intermetallic Ti<sub>4</sub>Fe<sub>5</sub>Ga (101) in P4/mmm (t<sub>film</sub> = 8.6 Å) was studied in PET-OMat-S (machine-learned potential), where its surface energy equals 2.58 J/m².
Within HSE, the (11-20) facet of SrZnSi (strontium zinc silicide) in P6<sub>3</sub>/mmc (t<sub>film</sub> = 8.5 Å) is found to have a calculated band gap of 0.82 eV.
Within rMS-RPBEl, W substituting for Mo in MoPd6Al in P4/mmm (1 in 4) (remark: doubtful: it includes the strain energy of another functional's geometry) is found to have a substitution energy of -0.04 eV.
Within HSE06+D3(BJ), Sb incorporated on the Se sublattice (Sb<sub>Se</sub>) (site 2 of 2) in selenium monosulfide (SeS) in P2<sub>1</sub>2<sub>1</sub>2<sub>1</sub> (1 in every 16 substituted) is found to have a calculated widest gap near the Fermi level of 1.267 eV, a calculated gap between filled and empty levels of 1.267 eV, a net spin moment of the cell of 1 μB and a largest spin moment on one atom of 0.513 μB.
ScPbIO<sub>6</sub> (11-20) in P312 (t<sub>film</sub> = 5.4 Å) was studied in HSE, where its ionization energy equals 7.76 eV.
A (11-20) surface slab of Ta<sub>2</sub>Nb<sub>2</sub>C<sub>3</sub> (tantalum niobium carbide) (slab thickness of about 8 Å, indexed in the ordered cell, Ta atoms nearest the surface replaced with V) was studied in GGA-PBEsol, where its work function equals 3.81 eV.
InBiTe<sub>2</sub> (indium bismuth telluride) in R-3m was studied in r²SCAN, where its lattice constant a equals 4.550 Å, its lattice constant c equals 22.58 Å, its density equals 7.127 g/cm³, its mean distance to the nearest neighbour equals 3.209 Å and its shortest distance between two atoms equals 3.187 Å.
Within HSE, Ti2VO5 in C2/c is found to have a calculated widest gap near the Fermi level of 0.378 eV, a calculated gap between filled and empty levels of 0.378 eV and a largest spin moment on one atom of 2.383 μB.